Calculated properties

crystal & symmetry & system & functional & remark & refraction index & optical anisotropy Δn & expt. \\
\hline
orthorhombic cobalt gallate & Imma & geometry: r2SCAN-rVV10 & HSE06 & on the structure from r²SCAN+rVV10, of the electrons alone, at long wavelengths & 1.97 & 0.0225 & CoGa2O4 (spinel, Fd-3m): refractive index 1.999 (single crystal, at 600 nm, ellipsometry) \\
rock-salt barium monoselenide & - & geometry: r2SCAN-rVV10 & r2SCAN+rVV10 with independent particles and G0W0's gap, at 589 nm & - & 2.18 & 0.000 & refractive index 2.268 (B1, at 589 nm) \\
rock-salt RbI & Fm-3m & on the r2SCAN+rVV10 structure & HSE06 & on the structure from r²SCAN+rVV10, of the electrons alone, at long wavelengths & 1.64 & 0.000 & refractive index 1.6474 (cubic, at 589 nm, 298 K) \\
wolframite-type MnMoO4 & P2/c & - & PBE+D3 & D3 may have made this false; of the electrons alone, at long wavelengths & 3.74 & 0.943 & MnMoO4 (C2/m): refractive index 2.11 (mean index, strongly birefringent) \\
fluorite-type strontium dichloride & Fm$\bar{3}$m & - & HSEsol & of the electrons alone, at long wavelengths & 1.68 & 0.000 & refractive index 1.65 (at 589 nm) \\
NaCl-type barium monosulfide & - & - & LDA & of the electrons alone, at long wavelengths & 2.26 & 0.000 & refractive index 2.075 (long-wavelength limit, n infinity) \\
KF & Fm-3m & - & HSE06+D3 & of the electrons alone, at long wavelengths & 1.38 & 0.000 & refractive index 1.361 (NaCl type, at 589 nm, 291 K) \\
cubic bismuth orthogermanate & I$\bar{4}$3d & - & r2SCAN+D3 & of the electrons alone, at long wavelengths & 2.06 & 0.000 & refractive index 2.15 (298 K) \\
magnesite (magnesium carbonate) & R$\bar{3}$c & - & r2SCANh & of the electrons alone, at long wavelengths & 1.62 & 0.170 & refractive index 1.65 (magnesite, at 589 nm, mean of the principal indices), size of the birefringence 0.191 (magnesite, at 589 nm) \\
geikielite (MgTiO3) & R-3 & - & BLYP & of the electrons alone, at long wavelengths & 2.16 & 0.306 & refractive index 2.19 (geikielite (hexagonal), mean index) \\
chalcocyanite (cupric sulfate) & - & - & RPBE & it relaxed far from the starting structure; of the electrons alone, at long wavelengths & 2.55 & 0.535 & refractive index 1.7 (hydrocyanite, orthorhombic) \\
orthorhombic Gd-211 & Pnma & - & BLYP & of the electrons alone, at long wavelengths & 2.53 & 0.451 & - \\